Calculated properties

Compound; Space group; Theory; Result
cubic YMgRhAu; F4̄3m, No. 216; DFT-r2SCAN; "optical reflectivity R at 450 nm 45 %; optical reflectivity R at 550 nm 53 %; optical reflectivity R at 633 nm 59 %; optical reflectivity R at 650 nm 63 %"
LaRuAl3; P63/mmc; DFT-r2SCAN; bulk modulus B 92 GPa